Na2V6O15 [P21/m], element: Na / r2SCAN+U / mean binding energy of sodium in the compound 3.57 eV atom⁻¹ / average voltage for full Na extraction 3.57 V / ΔV/V0 on Na insertion (V0 = volume of the Na-free host) 2.9 % / E_hull of the fully Na-depleted phase (that phase excluded from the hull) 30 meV atom⁻¹ / largest linear strain after removal of all sodium 3.0 %